Calculated properties

- Cu2CdGeS3Se (Cm): r²SCAN mean electron effective mass 0.11 electron masses
- Nb16CuPt (Cmmm), (010) plane strained biaxially by +2.4%, remaining dimensions unchanged: HSE density of states within about 0.4 eV of the Fermi level 0.825 states/eV per atom, energy relative to the unstrained cell 23.71 meV/atom, mean in-plane stress, positive in tension 8.532 GPa